First-principles data

* Al$_{3}$BN$_{4}$ in Cmc2$_{1}$, Fe-on-Al substitution (Fe$_{Al}$) (site 2 of 2), 1 out of 18: B3LYP calculated maximum gap around the Fermi energy 3.280 eV, calculated energy separation between the highest filled and lowest empty states 3.280 eV, net spin magnetization integrated over the cell 5 μ_B, largest local magnetic moment (spin contribution) 3.549 μ_B
* zirconium titanate (ZrTiO$_{4}$) in C2/m, (100) surface, film thickness 10.1 Å: revPBE (remark: doubtful: it includes the strain energy of another functional's geometry) surface formation energy 0.9 J/m²
* (110) PtSn$_{4}$ surface in Ccce, film thickness 11.2 Å: WC DOS within ~0.2 eV of E$_{F}$ 0.415 states/eV per atom
* A15 niobium-germanium, Bi-on-Ge substitution (Bi$_{Ge}$), 25% Bi substitution: MS2 (remark: doubtful) DOS within ~0.4 eV of E$_{F}$ 0.877 states/eV per atom